Task: estimate the r2SCAN on HSE06 geometries result for nitrogen incorporated on the oxygen sublattice next to magnesium incorporated on the titanium sublattice in anatase titanium dioxide [I41/amd] (charge 0, spin 1/2, about Cs symmetry, nucleus: Ti with 5 O at 1.85 to 2.11 Å and 1 N at 1.95 Å, 1.95 Å from the atom with the most spin) (remark: in a test radical the isotropic part was over 25% off the all-electron value).
Answer: ⁴⁷Ti isotropic hyperfine coupling constant 5.67 MHz and ⁴⁷Ti anisotropic hyperfine coupling b (A∥ = a + 2b) 0.25 MHz

Q: What does DD-PBE0 on HSE06 geometries give for titanium incorporated on the lanthanum sublattice in hexagonal lanthana [P-3m1] (charge +2, spin 1/2, about Cs symmetry, nucleus: Ti with 4 O at 1.82 to 1.84 Å, part of the defect, 3.32 Å from the atom with the most spin) (remark: transition-metal guests' couplings missed their lab check)?
A: The ⁴⁷Ti isotropic hyperfine coupling constant is 0.74 MHz and the ⁴⁷Ti anisotropic hyperfine coupling b (A∥ = a + 2b) is -0.10 MHz.